First-principles data

[derived from the RPA on the volume (on PBEsol's orbitals)] monoclinic Na2MgSiO4 (space group Pc): density (RPA) = 2.653 g/cc
[DFT-r2SCAN] Ba6ZrS8 (space group Fm-3m): formation enthalpy = -2.30 eV per atom
[r²SCAN+U+rVV10] orthorhombic CrOF (space group Pmn21): G = 76 GPa, elastic modulus = 200 GPa
[DFT-r2SCAN] tetragonal Ba2MnO4 (space group I4/mmm): average volume per atom = 14.8 Å³/atom
[rev-vdW-DF2] orthorhombic Sb2S3: density ρ = 4.61 g/cc, signed distance to the hull of all other phases (positive above) = -72 meV per atom [measured: density 4.6 g/cm³ (293 K)]
[DFT-r2SCAN] tetragonal Fe7Ga (space group I4/mmm), (114) surface plane: WF = 4.76 eV
[DFT-HSE06] defect chalcopyrite ZnAl2Te4: theoretical band gap Eg = 2.45 eV
[a fit to the RPA's screening (on r²SCAN's bands)] chalcopyrite ZnGeP2 (space group I-42d): inverse screening length = 1.25 Å⁻¹